Compound, Case, Theory, Remark, ΔE_elec(triplet − quintet) [eV]
gaseous FeOBr⁺, "quintet, cation of: bromooxoiron", ωB97M-V//ωB97X-D3(BJ), "the triplet is spin-contaminated, so the true gap may differ much", 0.45
gaseous Nb(SH)2⁻, "quintet, anion of: bis(sulfanyl)niobium", ωB97M-V//ωB97X-D3(BJ), a ground state's spin is unsure, 0.02
gaseous NbMe2⁻, "quintet, anion of: dimethylniobium", ωB97M-V//ωB97X-D3(BJ), a ground state's spin is unsure, -0.01